With r²SCAN, we obtain for trigonal ZnHgCd2Te4 (P3m1, no. 156) (sheared by +2.25% between the [0001] and [11-20] axes) a lowest zone-center optical phonon frequency (negative if imaginary) of 19.22 cm⁻¹. Calculations on RbAu2PS4 (I222) with HISS+SOC yield a lowest zone-center optical phonon frequency (negative if imaginary) of 24.70 cm⁻¹. With r²SCAN, we obtain for YCo2Sn (I4/mmm) (on the lattice of YRh2Sn) a near-Fermi-level density of states (DOS, window half-width ≈ 0.2 eV) of 1.040 states/eV per atom, a mean Fermi speed of 2.525 10⁵ m/s, a near-E_F spin polarization of -60.65 % and a largest local magnetic moment (spin contribution) of 1.555 μ_B. Calculations on RbRhF6 (R-3m) with PBEsol (remark: doubtful: two programs disagree under PBEsol) yield a ΔE_f of -1.88 eV per atom. Calculations on rhombohedral Zn5S4Te (R3m, no. 160) with SevenNet-0+D3(BJ) (machine-learned potential) yield a lowest zone-center optical phonon frequency (negative if imaginary) of 29.29 cm⁻¹. Calculations on trigonal InZnCsF6 (P312, no. 149) with SevenNet-l3i5 (machine-learned potential) (remark: without LO-TO splitting) yield a highest-frequency Γ mode without LO–TO splitting of 440 cm⁻¹. With vdW-DF3-opt2, we obtain for tetragonal PbSe2 (lead diselenide) (P42/mnm, no. 136) a volume per atom of 31.2 Å³ per atom. With HSE06, we obtain for tetragonal PdKCsH2 (I4mm, no. 107) a theoretical E_g of 1.77 eV. With MS-PBEl, we obtain for monoclinic HfRb2Br4I2 (C2/m, no. 12) a ΔE_f of -1.58 eV per atom. Calculations on CuAl2-type In2Ag with r2SCAN+SOC yield a near-Fermi-level density of states (DOS, window half-width ≈ 0.2 eV) of 0.379 states/eV per atom. With MACE-MPA-0 (machine-learned potential), we obtain for trigonal Sn2SrTe3 (P-3m1, no. 164) a lowest zone-center optical phonon frequency (negative if imaginary) of 18.77 cm⁻¹. With PBEsol, we obtain for rhombohedral TiHf2N2 (R3m, no. 160) (fixed Hf2ZrN2 cell) a near-Fermi-level density of states (DOS, window half-width ≈ 0.2 eV) of 0.722 states/eV per atom, a ħω_p (directional average) of 2.714 eV, a free-carrier plasma energy in the ab plane of 2.663 eV, an unscreened plasma frequency along c of 2.814 eV, a bulk resistivity × MFP, directional mean of 16.34 10⁻¹⁶ Ω m² and a (ρλ)_ab of 16.16 10⁻¹⁶ Ω m². Calculations on orthorhombic SrO3 (Aea2, no. 41) (pressurized to 10 GPa) with r²SCAN yield a lowest zone-center optical phonon frequency (negative if imaginary) of 47.37 cm⁻¹, an average electronic part of the relative permittivity of 3.029 and a static refractive index n(0) averaged over directions of 1.740. Calculations on GaAlSe3 (Cmc21) with MACE-MPA-0+D3(BJ) (machine-learned potential) yield a bulk modulus B of 35 GPa. With EAM (force field), we obtain for trigonal Al3PtTa2 (P3m1, no. 156) (remark: doubtful: it relaxed to a cell whose proportions differ from the given one's by over 8%) a lowest zone-center optical phonon frequency (negative if imaginary) of -31.47 cm⁻¹. With r²SCAN, we obtain for cubic Co4AgTa (F-43m, no. 216) a near-Fermi-level density of states (DOS, window half-width ≈ 0.2 eV) of 1.017 states/eV per atom, a near-E_F spin polarization of -61.63 % and a largest local magnetic moment (spin contribution) of 1.731 μ_B. Calculations on tetragonal MnV3 (P4/mmm, no. 123) with LDA+SOC yield a near-Fermi-level density of states (DOS, window half-width ≈ 0.2 eV) of 0.794 states/eV per atom and a mean Fermi speed of 4.591 10⁵ m/s. With r²SCAN, we obtain for Mg3Rh2Au (Cmmm) a D_calc of 8.534 g/cm3, a mean distance to the closest neighbouring atom of 2.682 Å, a lattice parameter along the a axis of 4.369 Å, a lattice parameter b of 13.09 Å, a c-axis length of 3.238 Å and an average Au-site bond length (8 nearest neighbors) of 2.758 Å. With TPSS, we obtain for rhombohedral WTa2N3 (R32, no. 155) a volume per atom of 10.7 Å³ per atom. Calculations on orthorhombic AlKS2 (Ama2, no. 40) with SevenNet-0 (machine-learned potential) yield a maximum zone-centre vibrational frequency of the computational cell of 488.8 cm⁻¹. Calculations on cubic RhPt3 (Pm-3m, no. 221) (pressurized to 4 GPa) with PBEsol (remark: without LO-TO splitting) yield a highest-frequency Γ mode without LO–TO splitting of 218 cm⁻¹. With HSE06, we obtain for alpha-VIr (Cmmm) (+2.4% uniaxial strain along [010], other dimensions held) a near-Fermi-level density of states (DOS, window half-width ≈ 0.2 eV) of 0.153 states/eV per atom, a mean Fermi speed of 5.086 10⁵ m/s, a strain energy per atom of 11.86 meV per atom and a stress along the uniaxial loading direction (positive for tension) of 11.49 GPa. Calculations on tetragonal Fe3GeAl2 (P4/mmm, no. 123) with PBEsol yield a near-Fermi-level density of states (DOS, window half-width ≈ 0.2 eV) of 0.912 states/eV per atom, a near-E_F spin polarization of -43.95 %, a G_Hill of 115.8 GPa, a Young's modulus (Voigt–Reuss–Hill average) of 291.6 GPa, a c11 of 321.3 GPa and a c12 of 146.1 GPa. Calculations on trigonal Al2InNAs2 (P3m1, no. 156) (biaxially strained by -1.5% in the (0001) plane) with LDA yield a volume per atom of 19.3 Å³ per atom. With PET-OMAD-S (machine-learned potential), we obtain for tetragonal ZrMg3 (P4/mmm, no. 123) a c44 of 53.97 GPa, a VRH Poisson's ratio of 0.228, a longitudinal wave velocity of the polycrystalline aggregate of 5.343 km s⁻¹, a polycrystalline shear wave velocity of 3.173 km s⁻¹ and a Θ_D (elastic) of 375.1 K. With HSE06, we obtain for monoclinic Y2PTe (C2/m, no. 12) a near-Fermi-level density of states (DOS, window half-width ≈ 0.4 eV) of 0.305 states/eV per atom. Calculations on orthorhombic GaSc2P (Cmcm, no. 63) (biaxially strained by +1% in the (001) plane) with r2SCAN+D3(BJ) yield a near-Fermi-level density of states (DOS, window half-width ≈ 0.2 eV) of 0.479 states/eV per atom. With PBEsol, we obtain for perovskite magnesium metagermanate a G_Hill of 116.9 GPa, a Young's modulus (Voigt–Reuss–Hill average) of 293.5 GPa, a VRH Poisson's ratio of 0.255, a longitudinal wave velocity of the polycrystalline aggregate of 8.275 km s⁻¹ and a polycrystalline shear wave velocity of 4.743 km s⁻¹. Experiment gives MgGeO3 (ilmenite structure, R-3) a longitudinal speed of sound of 7.97 km/s (polycrystal) and a transverse speed of sound of 4.21 km/s (polycrystal). With r²SCAN, we obtain for tetragonal PdHf3 (P4/mmm, no. 123) a lattice parameter along the a axis of 3.235 Å, a c-axis length of 7.615 Å, a D_calc of 13.38 g/cm3 and a mean distance to the closest neighbouring atom of 2.925 Å. Calculations on tetragonal Al2Mg6La (P4/mmm, no. 123) with vdW-DF-cx yield a ΔE_f of -0.13 eV per atom. Calculations on tetragonal CuPd2V (P4/mmm, no. 123) with PBEsol (remark: doubtful) yield an electron-phonon coupling parameter of 0.520. With PET-OMat-S (machine-learned potential), we obtain for Al2B2P3As (P3m1) (+1.5% shear strain between [0001] and [11-20]) a lowest zone-center optical phonon frequency (negative if imaginary) of 67.33 cm⁻¹.